With r²SCAN, we obtain for Sc2VNi9 [P4/mmm, #123] a colour CIELAB (L*) of 84, a colour CIELAB (a*) of -4, a colour CIELAB (b*) of 2 and a colour CIELAB (C*) of 4.
Calculations on Tl2AgNp2Se6 [P-1] with r2SCAN+rVV10 yield a states at the Fermi level per eV per atom of its element (Tl 6s) of 0.19, a states at the Fermi level per eV per atom of its element (Tl 6p) of 0.094, a states at the Fermi level per eV per atom of its element (Ag 4d) of 0.80, a states at the Fermi level per eV per atom of its element (Np 6d) of 0.16, a states at the Fermi level per eV per atom of its element (Np 5f) of 0.58 and a states at the Fermi level per eV per atom of its element (Se 4p) of 0.63.
Calculations on Zr5Co3 [P63/mcm, #193] with r²SCAN yield a states at the Fermi level per eV per atom of its element (Zr 4d) of 0.78 and a states at the Fermi level per eV per atom of its element (Co 3d) of 0.43.
Calculations on Ba4Pd2O [I4/mmm, #139] with r²SCAN yield a mean Bader basin volume (Ba) of 29.9 Å³, a mean Bader basin volume (Pd) of 44.5 Å³ and a mean Bader basin volume (O) of 15.8 Å³.
Calculations on Ta4FeP [P4/mcc, #124] with r²SCAN yield a field gradient Vzz (Ta) of 14.3 ×10²¹ V/m², a field gradient's asymmetry (Ta) of 0.69, a quadrupole coupling size (Ta) of 1099 MHz, a highest NQR line (Ta) of 224 MHz, a field gradient Vzz (Fe) of 2.30 ×10²¹ V/m² and a field gradient's asymmetry (Fe) of 0.00.
With r²SCAN, we obtain for Ca2GaNbO6 [C2/m, #12] an elastic constant (C44) of 83.9 GPa, an elastic constant (C55) of 96.1 GPa, an elastic constant (C66) of 79.7 GPa, an elastic constant (C15) of -11.3 GPa, an elastic constant (C25) of -6.1 GPa and an elastic constant (C35) of -20.1 GPa.
Calculations on CrZr6I12 [R-3, #148] with r2SCAN+rVV10 yield a mean Bader charge (Cr) of -1.68 e, a mean Bader charge (Zr) of 1.48 e and a mean Bader charge (I) of -0.60 e.
With r²SCAN, we obtain for YIrIn [P-62m, #189] an elastic constant (C11) of 171 GPa, an elastic constant (C12) of 99.1 GPa, an elastic constant (C13) of 98.3 GPa, an elastic constant (C33) of 145 GPa and an elastic constant (C44) of 49.2 GPa.